Computed values

With DFT-PBEsol, we obtain for AsCdSbSn [Cc, #9] (+2% strain along the [001] axis, no transverse cell relaxation) an E<sub>strain</sub> of 2.832 meV per atom and a uniaxial stress σ (positive in tension) of 1.552 GPa.

Calculations on Sn<sub>3</sub>Y [Pm-3m, #221] (cell parameters taken from USn<sub>3</sub>) with MACE-MPA-0 (machine-learned potential) yield a bulk modulus K of 80 GPa.